Calculated properties

## A15 AuV3 (Pm-3n), As replacing Au (As_Au), 1 in 8
HSE06 results
D(E) averaged from about 0.4 eV below to about 0.4 eV above E_F: 0.680 states/eV per atom

## GeSc2Te4 (C2/m), Pb replacing Ge (Pb_Ge), 1 in 5
r2SCAN results
ΔE_sub: -0.9 eV

## Al5CdGa5O16 (Cm), neutral O monovacancy (V_O) (site 4 of 12), 27-atom cell
HSE06 results
calculated largest energy gap near the Fermi level: 2.448 eV
calculated gap between the highest occupied and lowest unoccupied levels: 2.448 eV

## AuCuIn (I4mm)
PBEsol results
calculated VBM–CBM gap: 0.0 eV

## Ag3SSe3Ta (R3m)
r2SCAN results
elastic constant C33: 33.50 GPa
elastic constant C44: 14.70 GPa
ν (Hill average): 0.302
polycrystalline longitudinal sound velocity: 2.571 km/s
transverse elastic wave velocity in the polycrystal: 1.370 km/s
Θ_D (elastic): 147.4 K

## Ba8Bi5Te (I-4), P replacing Bi (P_Bi) (site 2 of 2), 1 in 10
PBEsol results
ΔE_sub: 0.1 eV

## As2Ga5N2P (Cm)
HSE06 results
calculated gap between the highest occupied and lowest unoccupied levels: 0.111 eV

## SrV3O8 (C2/m)
PBEsol results
D(E) averaged from about 0.4 eV below to about 0.4 eV above E_F: 0.312 states/eV per atom
spin polarization P close to the Fermi level: 80.61 %
Voigt–Reuss–Hill shear modulus: 34.10 GPa
aggregate Young's modulus Y (VRH): 86.61 GPa
largest single-site spin moment (m_max): 0.699 Bohr magnetons
ν (Hill average): 0.270

## CoNi7 (Fm-3m), Pt replacing Ni (Pt_Ni) (next to 12 Ni), 1 in 28
r²SCAN+rVV10 results
D(E) averaged from about 0.4 eV below to about 0.4 eV above E_F: 0.992 states/eV per atom
spin polarization P close to the Fermi level: -71.10 %
M_tot per cell: 27.36 Bohr magnetons
largest single-site spin moment (m_max): 1.961 Bohr magnetons

## Mn2PtPd (Pmmm), (110) surface, 6.6 Å film
PBEsol results
remark: not the ground state
mean NN distance: 2.615 Å
z_max − z_min of the slab's atomic positions: 4.511 Å
closest atom–atom distance: 2.558 Å

## C5HfTi4 (C2/m)
r²SCAN+SOC results
D(E) averaged from about 0.2 eV below to about 0.2 eV above E_F: 0.131 states/eV per atom

## Ga4S2SeTe (Cm)
HLE16 results
directionally averaged hole effective mass (harmonic mean): 0.643 m0
median of the energy distribution of optical transitions: 5.285 eV

## ilmenite-type GeMgO3 (R-3), C replacing Ge (C_Ge), 1 in 8
r2SCAN results
a-axis lattice constant: 4.942 Å
c-axis lattice parameter: 13.86 Å
mean dopant–neighbour distance over the 6 closest atoms: 2.081 Å
relative change in volume per atom: 0.793 %

## laitakarite (Bi4Se3), W replacing Bi (W_Bi) (3-fold site), 1 in 16
r²SCAN+rVV10 results
ΔE_sub: 4.1 eV

## Mg3ZrIr4 (P4/mmm), Ru substituting for Ir, 1 in 16
r²SCAN+SOC results
remark: doubtful: it includes the strain energy of another functional's geometry
ΔE_sub: 1.1 eV

## Ag2La4HgSn (Pmmm), Pb substituting for Sn, 1 in 4
r2SCAN results
a-axis lattice constant: 3.810 Å
b: 7.753 Å
c-axis lattice parameter: 7.889 Å
mean dopant–neighbour distance over the 14 closest atoms: 3.612 Å
relative change in volume per atom: 0.301 %

## (010)-oriented Ti2W surface (P21/m), 6.7 Å film
PBEsol results
D(E) averaged from about 0.2 eV below to about 0.2 eV above E_F: 1.421 states/eV per atom

## FrZnI3 (Cmc21), (010) surface, 14.7 Å film
HSE06 results
calculated minimum direct band gap: 4.154 eV

## (101)-oriented HfSb2 surface (I4/mcm), 11.3 Å film
LDA results
WF: 4.6 eV

## L12 Al3Ti (Pm-3m), Hg replacing Al (Hg_Al), 1 in 24
PET-MAD-S 1.6 (machine-learned potential) results
ΔE_sub: 0.7 eV

## LiCu2AgO4 (Pmm2)
OFR2 results
D(E) averaged from about 0.4 eV below to about 0.4 eV above E_F: 0.411 states/eV per atom

## NaTlO2 (I41/amd), (101) surface, 8.5 Å film
HSE06 results
conduction band minimum below the vacuum level: 3.3 eV

## Ag5Au2Pd (Pbam), neutral Au monovacancy (V_Au), 32-atom cell
PBEsol results
D(E) averaged from about 0.4 eV below to about 0.4 eV above E_F: 0.292 states/eV per atom

## OPb2SnSr (P4/mmm)
r2SCAN results
heat of formation: -0.9 eV/atom